Calculated properties

[r2SCAN-D4//PBE0-D3(BJ)] gas-phase reaction GeMe2(NMe2)2 → GeMe(NMe2)2 + Me: bond dissociation enthalpy at 298 K = 287.8 kJ/mol